DFT results

HISS predicts that Cl on O's site in amorphous InGaZnO4 (at an O site originally bonded to Ga at 1.90 Å, Zn at 2.13 Å, In at 2.18 Å, In at 2.25 Å) (remark: a learned potential made the glass; not checked against measurements; one site in one model; the ion has left its site, so it's more like an interstitial near a neutral vacancy; includes a lasting rearrangement of the glass) has a transition level below conduction band (+1/-1) of -0.42 eV.